Crystal & Symmetry & Case & Functional & Remark & Result \\
\hline
monoclinic GeSiO$_{4}$(001) & P2/c & d$_{slab}$ = 4.7 Å & RPBE & - & valence band maximum below the vacuum level 7.73 eV \\
orthorhombic PtCo$_{2}$Si$_{6}$ & Immm & - & GGA-PBE & - & E$_{f}$ -0.46 eV per atom \\
GeSi2N4 & Fd-3m & - & HSE03 & - & calculated E$_{g}$ 4.46 eV \\
monoclinic Pt$_{3}$Se$_{4}$Te$_{2}$ & C2/m & - & MACE-MPA-0 (machine-learned potential) & - & arithmetic mean of the Voigt and Reuss shear moduli 17.42 GPa; E$_{Hill}$ 46.56 GPa \\
monoclinic CdMnCl$_{4}$ & C2/m & free-standing 2D crystal, 2 monolayers & rev-vdW-DF2 & - & CBM depth below vacuum 4.70 eV \\
orthorhombic La$_{3}$Sc(100) & Imm2 & d$_{slab}$ = 9.0 Å & GGA-PBEsol & - & near-Fermi-level density of states (DOS, window half-width ≈ 0.2 eV) 1.770 states/eV per atom \\
orthorhombic RuMnO$_{4}$ & Cmmm & - & MACE-MPA-0 (machine-learned potential) & - & bulk modulus B 104 GPa \\
orthorhombic Ni$_{2}$GeSi & Pmn2$_{1}$ & - & GGA-PBEsol & - & V/N 12.5 Å³/atom \\
trigonal CdZn$_{2}$Te$_{3}$ & P3m1 & v$_\text{Zn}^{×}$ defect (site 2 of 2), 24-atom simulation cell, with respect to the elemental phases & MACE-MPA-0 (machine-learned potential) & - & E$_{form}$ 1.63 eV \\
tetragonal Al$_{3}$As$_{2}$Sb & I$\bar{4}$m2 & S$_\text{Sb}$ defect, substitution level 1/5 & GGA-PBEsol & doubtful: it includes the strain energy of another functional's geometry & substitutional energy -0.74 eV \\
tetragonal Mg$_{3}$H$_{2}$Cl$_{4}$(100) & I4/mmm & d$_{slab}$ = 10.9 Å & PET-OMat-S (machine-learned potential) & - & γ$_{surf}$ 0.14 J/m² \\
monoclinic Pb$_{5}$S$_{4}$Se(100) & C2/m & d$_{slab}$ = 6.2 Å & PET-MAD-S 1.6 (machine-learned potential) & - & γ$_{surf}$ 0.47 J/m² \\